When ScAuIn2 (I4/mmm) is calculated with r²SCAN, the imaginary part of the dielectric constant due to interband transitions at 3 eV is 12 and the imaginary part of the dielectric constant due to interband transitions at 5 eV is 6.5. When InTeS (P21/c) is calculated with HSE, the calculated energy gap is 0.49 eV. When MnScSe3 (C2/m, #12) is calculated with r²SCAN, the calculated energy gap is 0.16 eV. When Ce12Re5C15 (P-62m, #189) is calculated with r²SCAN, the volume per atom is 17.0 Å3/atom.